According to DFT (r2SCAN), HfNbC2 (P4/mmm, No. 123) has a bulk modulus B0 of 278 GPa.